Computed values

DFT-HSE06 run on Sc3Rh2PdGa3 (P-62m), (10-10) surface, 18.6 Å film (remark: doubtful) finished: density of states within about 0.2 eV of the Fermi level = 0.546 states/eV per atom
DFT (LDA) run on KNO2 (P21/c, #14), (010) surface plane, film thickness 9.5 Å finished: electron affinity = 3.0 eV
MACE-MPA-0+D3(BJ) (machine-learned potential) run on MgZnBiSbN4 (Pc, #7) (remark: doubtful: it relaxed to a cell whose proportions differ from the given one's by over 8%) finished: volume = 15 Å³/atom
DFT-PBEsol run on CuSbSnS4 (Imma, #74), Pb at the Sn position, substituted fraction x = 1/4 finished: density of states within about 0.4 eV of the Fermi level = 0.320 states/eV per atom
DFT-r2SCAN run on Ru4FeGa5 (P4/mmm, #123), (110) surface plane, film thickness 8.4 Å finished: density of states within about 0.2 eV of the Fermi level = 0.750 states/eV per atom, spin polarisation near the Fermi level = -29.82 %, largest spin moment on one atom = 2.763 μB
DFT-PBEsol run on Al4P2AsSb (Amm2, #38), neutral Al vacancy defect (next to 2 P and 2 Sb), 32-atom simulation cell finished: computed gap between filled and empty levels = 0.000 eV
DFT-PBEsol run on MoPt3 (P4/mmm, #123), Re at the Mo position, substituted fraction x = 1/9 finished: density of states within about 0.4 eV of the Fermi level = 0.801 states/eV per atom
DFT-r2SCAN run on Sr2AuZn4Sn3 (P-4m2), neutral Sn vacancy (4-fold site), 30-atom cell finished: mean outward shift of the defect site's first shell of neighbours = -0.908 Å, largest shift of a host atom = 0.913 Å
DFT-PBEsol run on Mg2Mn2TeSe3 (Fmm2, #42) (remark: not the ground state) finished: hole mass (harmonic mean over directions) = 0.354 m_e, shear modulus (Hill average) = 12.88 GPa, Young's modulus (Hill average) = 35.52 GPa, highest zone-centre vibration of the computed cell = 280.1 cm⁻¹, largest spin moment on one atom = 4.267 μB, magnetocrystalline anisotropy (positive for an easy axis) = 0.038 meV/atom
PET-OMat-S (machine-learned potential) run on D019 WIr3, Cd at the W position, substituted fraction x = 1/6 finished: substitution energy = 1.9 eV
DFT-r2SCAN run on Cs2LiCrI6 (P-3m1, #164) finished: lattice constant a = 8.173 Å, lattice constant c = 6.990 Å
GW (G0W0 from PBEsol) run on MgZnSeTe (R3m, #160), neutral Se-on-Te antisite, 28-atom simulation cell finished: computed widest gap near the Fermi level = 1.357 eV, computed gap between filled and empty levels = 1.357 eV